Compound & Space group & Method & Calculated largest gap near E$_F$ [eV] & Calculated highest occupied to lowest unoccupied eigenvalue gap [eV] \\
\hline
BaPbTi$_2$O$_6$ & I4mm, no. 107 & r²SCAN & 2.292 & 2.292 \\